Formula, Space group, Theory, Density [g/cm³], Energy above competing phases [meV/atom], Cohesive energy [eV/atom], States at Fermi level [per eV per atom]
tetragonal Si₇Sb, No. 121, DFT-PBE, 3.02, 133, 4.19, 0.32